First-principles data

[strained cells' stresses (r2SCAN)] tetragonal lanthanum vanadate (space group No. 141): longitudinal modulus M passed to AMSET = 162 GPa
[strained cells' stresses (r2SCAN+rVV10)] tetragonal ordered ZnSe0.75S0.25 (space group No. 121), temperature: 300, bands: hse06, carriers: electrons, doping: 19: longitudinal modulus M passed to AMSET = 112 GPa
[strained cells' stresses (r2SCAN+rVV10)] monoclinic MgTeO4 (space group No. 14), temperature: 900, bands: hse06, carriers: holes, doping: 19: longitudinal modulus M passed to AMSET = 282 GPa
[strained cells' stresses (r2SCAN)] orthorhombic Na2SnS3 (space group No. 36): longitudinal modulus M passed to AMSET = 39 GPa
[strained cells' stresses (r2SCAN+rVV10)] tetragonal ZnBe3Te4 (space group No. 121), temperature: 600, bands: hse06, carriers: electrons, doping: 19: longitudinal modulus M passed to AMSET = 108 GPa
[strained cells' stresses (r2SCAN+rVV10)] rhombohedral ordered Hg0.2Cd0.8Te (space group No. 160): longitudinal modulus M passed to AMSET = 61 GPa
[strained cells' stresses (r2SCAN+rVV10)] rhombohedral CdAlSbSe (space group No. 160): longitudinal modulus M passed to AMSET = 86 GPa
[strained cells' stresses (r2SCAN+rVV10)] monoclinic CdSbP (space group No. 5), temperature: 600, bands: hse06, carriers: electrons, doping: 19: longitudinal modulus M passed to AMSET = 70 GPa